First-principles data

Crystal & Symmetry & System & Functional & Remark & Result \\
\hline
monoclinic HfO2 & P2_1/c, #14 & Rh_{Hf} center, net magnetization 1 μB (q = -4), 0 μB (q = -5) & HSE06 hybrid DFT & one charge is never the lowest (negative U) & configuration-coordinate difference ΔQ between the q = -4 and q = -5 equilibrium geometries 5.05 amu^½ Å; largest atom displacement on changing charge state, -4/-5 0.37 angstrom \\
β-Si3N4 & - & Ti_{i} center, total spin moment of 2 μB in the 0 charge state and 1 μB in the -1 charge state, with a metastable structure in the 0 charge state & DD-r2SCAN & one charge is never the lowest (negative U) & configuration-coordinate difference ΔQ between the q = 0 and q = -1 equilibrium geometries 3.09 amu^½ Å; largest atom displacement on changing charge state, 0/-1 0.40 angstrom \\
diamond cubic Si & - & V_{Si}-Zn_{Si}, net magnetization 0 μB (q = 0), 1 μB (q = -1) & r2SCAN meta-GGA & it has rearranged away from the named sites & configuration-coordinate difference ΔQ between the q = 0 and q = -1 equilibrium geometries 0.49 amu^½ Å; largest atom displacement on changing charge state, 0/-1 0.02 angstrom \\